When BaSrHfZrO6 (space group Pmmm) is calculated with GGA-PBE, the mean separation ⟨d⟩ between strontium and its 12 closest neighbors is 2.949 Å.